Simulation summary

- the aqueous cleavage of the Si-O bond of Si(OH)-O at a corner of the cube Si8O12, whose other corners bear H (a cluster model of SiO2) by HF, 3 further explicit waters, etchant at 1 mol/L, associative path: ωB97M-V/SMD//B3LYP-D4 (remark: this method missed its lab check; the change with temperature is unreliable) activation free energy at 80 °C (largest rise from the reactants or any earlier minimum) 73.0 kJ mol⁻¹, base-10 logarithm of the per-bond Eyring rate in s⁻¹ at 80 °C and an etchant concentration of 1 mol L⁻¹ 2.1
- non-crystalline Ga-Zn oxide of metal composition Ga:Zn = 1:2, O atom (of those within 4 Å) whose 1s level changes most at an O vacancy (charge 0): HSE06 ΔSCF on r²SCAN geometries (remark: not checked against measurements; a learned potential made the glass; some sites include a lasting rearrangement of the glass) chemical shift of the O 1s binding energy with respect to its average in the defect-free film, averaged over the 5 O atoms bound to 1 Ga and 3 Zn -0.24 eV, average O 1s chemical shift for oxygen bonded to 4 Zn (8 sites, relative to the mean oxygen binding energy in the defect-free film) -0.54 eV
- bare, unpassivated (110) GaAs, C atom (in C2H6N; bonded to 3 H and N; one of 2 alike) of the adsorbed product of the step Hf(NMe2)4 → Hf(NMe2)3* + NMe2*, coverage 0.74 × 10¹⁴ cm⁻²: HSE06 ΔSCF on r²SCAN+rVV10 geometries (remark: not checked against measurements; the product may have lower forms) core-level shift of C 1s, referenced to C bonded to 3 H and N in isolated Hf(NMe2)4, mean of 8 such atoms -0.94 eV
- hydrogen interstitial (H_i) in amorphous In-Ti oxide with In:Ti = 5:1, q = -1, d(H–In) = 1.82 Å, 1.93 Å, d_min(H···O) = 2.63 Å: r2SCAN meta-GGA (remark: a learned potential made the glass; this method's wavenumbers just missed their lab check) highest H vibrational frequency in the harmonic approximation 1706 1/cm, H Bader charge -0.43 e
- the aqueous oxidation of the Si-Si bond of SiH(OH)2-SiH3 (a cluster model of silicon) by H2O2 with NH3, 3 further explicit waters, etchant at 1 mol/L, its parts already together, multistep oxidation: B3LYP-D4/C-PCM (remark: this method missed its lab check) Gibbs free energy increase at 25 °C between the two points that define the ωB97M-V barrier 41.1 kJ mol⁻¹
- clean Mo(110) surface, band of the C-H stretch of CH3 bonded to three Mo (one mode per cell) at the reacting site before the step Me* → CH2* + H* (earlier: Me is adsorbed alone), lateral cell size 1.1 nm²: r²SCAN+rVV10 (remark: not checked against measurements) IR intensity per cell with the field normal to the surface 0.1 km/mol
- zircon (ZrSiO4), F atom occupying an O lattice site paired with an O-site vacancy, charge 0, spin 1/2, about Cs symmetry, nucleus: Zr with 7 O at 2.10 to 2.29 Å, 3.01 Å from the atom with the most spin: r²SCAN on HSE06 geometries (remark: not checked against measurements; this charge is never the stable one) C_Q(⁹¹Zr) -30.2 MHz
- otherwise H-covered Si(001)-2×1, reaction C3H7* → H* + C3H6(g) (β-hydride elimination; the group's β H atom goes to the Si atom that bore the alkyl) at the two atoms of one dimer (Si-C3H7 and Si-H), 2.36 nm² cell: RPBE//r²SCAN+rVV10 (remark: not checked against measurements) ΔE_rxn (to separated products) 0.87 eV, energy change to the adsorbed products, before desorption 0.97 eV, desorption energy of the gaseous byproduct -0.10 eV
- amorphous SiO2 with 4.1 OH/nm², band of the bend of OH bonded to Si (mixed with the torsion of OH bonded to Si; symmetric N-C stretch of CH3 bonded to N; the 3rd highest in wavenumber of 3 such; one mode per cell) at the reacting site after the step O-H* + SiMe2(NMe2)2 → O-SiMe(NMe2)2* + CH4, lateral cell size 1.5 nm²: r²SCAN+rVV10 (remark: not checked against measurements; one small patch, and a learned potential made the glass; the product may have lower forms) IR intensity per cell with the field normal to the surface 4.6 km/mol
- indium gallium zinc oxide (P2/m), Li atom occupying a Zn lattice site paired with a Li atom occupying a Zn lattice site, no cation disorder, net spin moment per supercell 1 μB in charge state +1 and 0 μB in charge state 0: DD-r²SCAN (remark: from an extrapolated curve; such values missed their lab check) reorganization energy in charge state +1, from the optimized geometry of charge state 0 1.36 eV, Huang–Rhys factor S for relaxation in charge state +1 from the geometry of charge state 0 49
- clean Cu(111) surface, O atom (in OH; bonded to H, and to 3 Cu of the surface) of reacted HNO3 (split into NO2 (on Cu) and OH (on Cu)), coverage 1.14 × 10¹⁴ cm⁻²: RPBE ΔSCF on r²SCAN+rVV10 geometries (remark: other products may be lower) O 1s core-level binding energy relative to E_F (calibrated against one experimental peak) 531.04 eV
- HfSiO4 (I41/amd), vanadium (V, which isn't a vacancy) on Hf's site, charge -1, spin 1, about Cs symmetry, nucleus: O with 1 Si at 1.62 Å, 1 V at 2.10 Å and 1 Hf at 2.22 Å, 2.1 Å from the atom with the most spin, mean of 2 alike: HSE06 hybrid DFT a_iso(¹⁷O) 3.35 MHz, anisotropic part b of the ¹⁷O hyperfine interaction (A∥ = a_iso + 2b) -0.93 MHz, Voronoi atomic spin population ρ 0.010 electrons, net s-electron spin within the atom's projector augmented-wave sphere -0.001 electrons, p-orbital spin population in the atom's PAW sphere -0.003 electrons